Computed values

When TiNbSb (Pnma) is calculated with r²SCAN, the calculated band gap with SOC is 0.00 eV.
We ran HSE on H4PtYb (Cmcm) and found that its calculated band gap with SOC is 0.00 eV.
When AuCoLa2N (P4/mmm) is calculated with r²SCAN, the calculated band gap with SOC is 0.00 eV.
We ran r²SCAN on Sb4TaV (Cm) and found that its calculated band gap with SOC is 0.00 eV.
We ran r²SCAN on Ag7BiMg2Sn2 (Cmmm) and found that its calculated band gap with SOC is 0.00 eV.
When PuRuSi (Pnma) is calculated with r²SCAN, the calculated band gap with SOC is 0.00 eV.
When CdNa6Sn2 (C2/m) is calculated with HSE, the calculated band gap with SOC is 0.00 eV.
We ran r²SCAN on Mo3Nb3Ta2 (Immm) and found that its calculated band gap with SOC is 0.00 eV.